Calculated properties

monoclinic CrMn2Se6 (C2/m) by r²SCAN+rVV10 → formation energy -0.7 eV per atom
tetragonal GaZn2CuTe4 (I-42m) by r²SCAN+rVV10 → formation energy -0.4 eV per atom